SnWO4 (space group Pnna); G0W0@r2SCAN (with r2SCAN's spin-orbit coupling added); calculated smallest direct gap from G0W0 with spin-orbit coupling 2.54 eV; calculated difference between the direct and fundamental band gaps (G0W0+SOC) 0.02 eV
LaSb3Se6 (space group P2_1/m); G0W0@r2SCAN (with r2SCAN's spin-orbit coupling added); calculated smallest direct gap from G0W0 with spin-orbit coupling 1.29 eV; calculated difference between the direct and fundamental band gaps (G0W0+SOC) 0.10 eV
BeMgTe2 (space group I-42d); G0W0@r2SCAN (with r2SCAN's spin-orbit coupling added); calculated smallest direct gap from G0W0 with spin-orbit coupling 3.28 eV; calculated difference between the direct and fundamental band gaps (G0W0+SOC) 0.00 eV
HfLi2SSe2 (space group Immm); G0W0@r2SCAN (with r2SCAN's spin-orbit coupling added); calculated smallest direct gap from G0W0 with spin-orbit coupling 2.34 eV; calculated difference between the direct and fundamental band gaps (G0W0+SOC) 0.45 eV
MgZn3S4 (space group P-43m); G0W0@r2SCAN (with r2SCAN's spin-orbit coupling added); calculated smallest direct gap from G0W0 with spin-orbit coupling 4.01 eV; calculated difference between the direct and fundamental band gaps (G0W0+SOC) 0.00 eV
GeTe4Zn2 (space group I-42m); G0W0@r2SCAN (with r2SCAN's spin-orbit coupling added); calculated smallest direct gap from G0W0 with spin-orbit coupling 1.54 eV; calculated difference between the direct and fundamental band gaps (G0W0+SOC) 0.41 eV
Bi2SeS2 (space group Pnma); G0W0@r2SCAN (with r2SCAN's spin-orbit coupling added); calculated smallest direct gap from G0W0 with spin-orbit coupling 1.25 eV; calculated difference between the direct and fundamental band gaps (G0W0+SOC) 0.00 eV
O9Se2Sr3 (space group P6_3/mmc); G0W0@r2SCAN (with r2SCAN's spin-orbit coupling added); calculated smallest direct gap from G0W0 with spin-orbit coupling 4.87 eV; calculated difference between the direct and fundamental band gaps (G0W0+SOC) 0.00 eV
Cd3Ga2Te6 (space group C2); G0W0@r2SCAN (with r2SCAN's spin-orbit coupling added); calculated smallest direct gap from G0W0 with spin-orbit coupling 1.55 eV; calculated difference between the direct and fundamental band gaps (G0W0+SOC) 0.00 eV
NaTa3O8 (space group Ibam); G0W0@r2SCAN (with r2SCAN's spin-orbit coupling added); calculated smallest direct gap from G0W0 with spin-orbit coupling 4.64 eV; calculated difference between the direct and fundamental band gaps (G0W0+SOC) 0.13 eV
MgS2Zn (space group Pna2_1); G0W0@r2SCAN (with r2SCAN's spin-orbit coupling added); calculated smallest direct gap from G0W0 with spin-orbit coupling 4.62 eV; calculated difference between the direct and fundamental band gaps (G0W0+SOC) 0.00 eV
In2O7Ti2 (space group Fd-3m); G0W0@r2SCAN (with r2SCAN's spin-orbit coupling added); calculated smallest direct gap from G0W0 with spin-orbit coupling 2.25 eV; calculated difference between the direct and fundamental band gaps (G0W0+SOC) 0.20 eV